Calculated properties

crystal; symmetry; case; method; remark; lowest zone-centre optic mode frequency (negative when imaginary) [cm^-1]
GaAlPSb; P3m1; +3.38% shear strain between [0001] and [11-20]; PET-MAD-S 1.6 (machine-learned potential); -; 62.53
K2NaBi; P63/mmc; -; PET-MAD-S 1.6 (machine-learned potential); -; 33.98
V2RhPt intermetallic; Cmmm; -; MACE-MPA-0 (machine-learned potential); -; 83.23
Cs2CaCu2S4 (cesium calcium copper sulfide); C2/m; -; DFT (PBEsol); -; 50.98
SrNiGa6 intermetallic; P4/mmm; -; MACE-MPA-0 (machine-learned potential); -; 52.22
Pb2Cd2SnS5; I4mm; -; PET-OMAD-S (machine-learned potential); -; -28.65
Ca2LaPt2PdGa3; Amm2; -; PET-OMat-S (machine-learned potential); -; 53.18
Rb2SnH5F; I4mm; -; DFT (PBEsol); -; 63.71
NaIn3Sb2Te2; P-4m2; -; PET-MAD-S 1.6 (machine-learned potential); -; 26.74
Sr2HfNiO6 (strontium hafnium nickel oxide); P4/mmm; -; PET-OMat-S (machine-learned potential); -; 81.13
HfIrAu intermetallic; Cmcm; -; DFT (PBEsol); -; 48.37
SrCuGa intermetallic; P6_3/mmc; -; HSEsol; -; 69.66
Sc2Y2GaN5 (scandium yttrium gallium nitride); R-3m; -; PBEsol0; -; 80.13
In2ScAl2N5 (indium scandium aluminum nitride); I-4m2; -; PET-OMAD-S (machine-learned potential); -; 83.98
Ta6W5Al intermetallic; Immm; -; DFT (PBEsol); -; 104.3
Mn8Zn intermetallic; I4/mmm; -; PET-OMat-S (machine-learned potential); -; -34.27
InGeP; Cm; -; PET-OMat-S (machine-learned potential); -; 48.56
Na2ZnSnCl6 (sodium zinc tin chloride); R3; -; PET-OMat-S (machine-learned potential); -; 40.43
Co6CdHg2Si3 (cobalt cadmium mercury silicide); Cmmm; -; PET-OMat-S (machine-learned potential); -; 77.52
TiSeS4; P2/m; -; PET-OMAD-S+D3(BJ) (machine-learned potential); doubtful: it relaxed to a cell whose proportions differ from the given one's by over 8%; 69.58
RbBiSTe; R3m; -; DFT-LDA; -; 63.83
C2F6Hg2O6S2; P-1; at 1.5 GPa; rVV10; -; 37.83
monoclinic benzene (C6H6); -; at 0.5 GPa; r2SCAN+D3(BJ); -; 45.44
HfTi2C4 (hafnium titanium carbide); Immm; -; DFT (PBEsol); -; 41.99